Computed values

Crystal, Space group, Case, Functional, Remark, Result
gaseous IrCp(NCMe), -, name: (acetonitrile)(cyclopentadienyl)iridium, G0W0@ωB97X-D3(BJ)//ωB97X-D3(BJ), not checked against measurements, "BE of occupied level 7 (levels counted from the highest, degeneracies grouped) 12.1 eV; BE of occupied level 8 (levels counted from the highest, degeneracies grouped) 13.6 eV; BE of occupied level 9 (levels counted from the highest, degeneracies grouped) 14.3 eV; BE of occupied level 10 (levels counted from the highest, degeneracies grouped) 14.4 eV; BE of occupied level 11 (levels counted from the highest, degeneracies grouped) 14.7 eV; BE of occupied level 12 (levels counted from the highest, degeneracies grouped) 14.8 eV"
"amorphous multicomponent oxide with In, Ga and Zn cations in a mole ratio of 1:2:1", -, "O atom (bonded to 2 Ga and 1 Zn; 3.38 Å from the defect) at interstitial H (charge -1; as H on metal; nearest metals Ga at 1.7 Å, In at 2.1 Å, Zn at 3.5 Å, Ga at 3.6 Å and Ga at 3.8 Å)", r²SCAN, "not checked against measurements; a learned potential made the glass; usually not the lowest form at this charge; includes a lasting rearrangement of the glass; without the cell's charged background, about 0.2 eV higher per unit of positive charge; with the core hole its sign may differ", "ΔEB(O 1s, initial state) with respect to the pristine-film O average 0.55 eV; ΔEB(O 1s, initial state) with respect to the same site in the defect-free cell 0.12 eV"
"amorphous multicomponent oxide with In, Ga and Zn cations in a mole ratio of 10:1:1", -, "O atom (bonded to 4 In at 2.14 to 2.43 Å), defect-free, quenched sample 5", r2SCAN with semicore states, such values missed their lab check; a learned potential made the glass, C_Q(¹⁷O) -2.09 MHz
titanium(IV) carbide (TiC), Fm-3m, "Ir_Ti, rich limits set by the pure elements or spontaneous vacancies, ignoring other compounds", RPBE on r2SCAN geometries, not checked against measurements, "solution energy of Ir under Ti-rich conditions, relative to bulk Ir 2.27 eV; solution energy of Ir under C-rich conditions, relative to bulk Ir 1.77 eV"
rutile germanium(IV) oxide, -, "nearest-neighbor V_Ge–Si_Ge pair, charge -2, spin 1, about C1 symmetry, nucleus: Si with 6 O at 1.76 to 1.81 Å, part of the defect, 5.4 Å from the atom with the most spin", PBEsol on HSE06 geometries, -, site spin magnetisation (Voronoi-cell integration) -0.008 electrons
4H-carborundum, -, "nearest-neighbor Ga_Si–Cl_C pair, 4H polytype, charge +1, spin 1/2, on the hexagonal site of C and the hexagonal site of Si, about Cs symmetry, nucleus: Cl with 3 Si at 2.22 to 2.47 Å and 1 Ga at 2.36 Å, part of the defect, 2.47 Å from the atom with the most spin", r2SCAN on HSE06 geometries, the isotropic part lacks core polarization; in a test radical the isotropic part was over 25% off the all-electron value, ³⁵Cl isotropic HFCC 62.3 MHz; axial part b of the chlorine-35 hyperfine interaction (where A∥ = a + 2b) 1.78 MHz
bare AlN(10-10), -, "ordered monolayer of the amine C10H6F17N (R-NH2 → RNH2*, R = 1H,1H,2H,2H-perfluorodecyl), 2.16 molecules per nm², 1 per cell", rev-vdW-DF2, "protons moved, so the layer isn't quite the equation's product", number of tail bonds in the gauche conformation 1 per cell; average number of bonds anchoring the adsorbate to the surface 2 per molecule; adsorbate nitrogen to surface aluminum bond length 1.86 Å; adsorbate fluorine to surface aluminum bond length 2.06 Å
clean (001)-oriented monoclinic HfO2 surface, -, "F atom (bonded to B, and to Hf of the surface; F-B 1.57 Å, F-surface Hf 2.08 Å) of intact adsorbed BF3, coverage 0.95 per nm²", PBEsol ΔSCF on r2SCAN+rVV10 geometries, "its lab check passed, but had no case like this; the surface is metastable, as it has a lower form; partly dissociated, with a bond stretched by over 18%; at best metastable, as a reacted form is lower; a bond of the surface opens", "F 1s binding energy (referenced to the vacuum level of the adsorbate-free surface, calibrated to one measured line) 692.46 eV"